Simulation summary

When substitutional Cl on the Al sublattice at the Σ5 (310)/[001] STGB in θ-CuAl2 (X_Al substitutional at the GB, distance to GB plane 0.3 Å, one X atom per 0.91 nm²) is calculated with r2SCAN (remark: not checked against measurements; the solute relaxes over 1 Å off that site), the bulk-to-segregation-site energy difference for the solute, substitutional in bulk CuAl2 as reference (negative = exothermic segregation) is -0.62 eV.